r2SCAN on r2SCAN+rVV10 geometries predicts that a Cl atom (bonded to O and Zn of the surface) of reacted Cl2 (split into Cl (on Zn) and Cl (on O and Zn)) on clean amorphous InGaZnO4 surface (coverage 0.86 per nm²) (remark: one small patch, and a learned potential made the glass; other products may be lower; less sure, as electrons probably drifted into a level that the hole pulls down) has a Bader charge of Cl with the core hole (hole charge included) of 0.44 e and a Bader electron gain ΔN of the adsorbate in response to core ionization (overestimates the transferred charge) of 0.67.
r2SCAN on r2SCAN+rVV10 geometries gives a Cl atom (in Cl2MoO2; bonded to Mo; accepting an H bond from O; one of 2 alike) of reacted MoO2Cl2 (inserted into a surface Si-Si bond) on Si(100)(2×1) with 0.5 ML OH and 0.5 ML H paired on each dimer, with OH confined to one side of the row (coverage 0.85 per nm²) (remark: other products may be lower; less sure, as electrons probably drifted into a level that the hole pulls down) a Bader charge of Cl with the core hole (hole charge included) of 0.05 e and a Bader electron gain ΔN of the adsorbate in response to core ionization (overestimates the transferred charge) of 0.43.
r2SCAN on r2SCAN+rVV10 geometries gives a Cl atom (in a molecule with no bond to the surface; bonded to 3 F) of intact adsorbed ClF3 on amorphous SiO2 with 4.1 OH per nm² (coverage 0.69 per nm²) (remark: one small patch, and a learned potential made the glass; the surface is metastable, as it has a lower form) a ground-state partial charge on Cl from Bader analysis of 1.30 e.
r2SCAN on r2SCAN+rVV10 geometries gives a Cl atom (bonded to Hf of the surface; accepting an H bond from O) of reacted HCl (split into Cl (on Hf) and H (on O)) on bare m-HfO2(001) surface (coverage 0.95 per nm²) (remark: the surface is metastable, as it has a lower form; other products may be lower) a ground-state partial charge on Cl from Bader analysis of -0.69 e, a Bader charge of Cl with the core hole (hole charge included) of 0.06 e and a Bader electron gain ΔN of the adsorbate in response to core ionization (overestimates the transferred charge) of 0.25.
r2SCAN on r2SCAN+rVV10 geometries predicts that a Cl atom (bonded to 3 Mo of the surface) of reacted BCl3 (split into BCl2 (on Mo and O) and Cl (on Mo)) on Mo(110)-(2×1) with 0.5 ML of O in threefold hollow sites (coverage 0.89 per nm²) (remark: other products may be lower) has a ground-state partial charge on Cl from Bader analysis of -0.55 e, a Bader charge of Cl with the core hole (hole charge included) of -0.04 e and a Bader electron gain ΔN of the adsorbate in response to core ionization (overestimates the transferred charge) of 0.50.
r2SCAN on r2SCAN+rVV10 geometries gives a Cl atom (bonded to Ti of the surface) of the adsorbed product of the step MoCl5 → MoCl4* + Cl* on bare TiN(100) (coverage 0.86 per nm²) (remark: the product may have lower forms) a ground-state partial charge on Cl from Bader analysis of -0.66 e, a Bader charge of Cl with the core hole (hole charge included) of 0.00 e and a Bader electron gain ΔN of the adsorbate in response to core ionization (overestimates the transferred charge) of 0.52.
r2SCAN on r2SCAN+rVV10 geometries predicts that a Cl atom (in Cl3Mo; bonded to Mo, and to 2 Ru of the surface) of the adsorbed product of the step MoCl4* → MoCl3* + Cl* (earlier: MoCl5 dissociates at its bond to Cl) on clean (0001) surface of ruthenium (coverage 0.99 per nm²) (remark: the product may have lower forms) has a ground-state partial charge on Cl from Bader analysis of -0.52 e, a Bader charge of Cl with the core hole (hole charge included) of -0.05 e and a Bader electron gain ΔN of the adsorbate in response to core ionization (overestimates the transferred charge) of 0.72.
r2SCAN on r2SCAN+rVV10 geometries gives a Cl atom (bonded to Si; accepting 2 H bonds from O; one of 2 alike) of intact adsorbed SiH2Cl2 on hydroxylated α-Al2O3(0001) (15.3 bridging OH/nm²) (coverage 0.73 per nm²) (remark: a bond of the surface opens) a ground-state partial charge on Cl from Bader analysis of -0.76 e, a Bader charge of Cl with the core hole (hole charge included) of 0.01 e and a Bader electron gain ΔN of the adsorbate in response to core ionization (overestimates the transferred charge) of 0.13.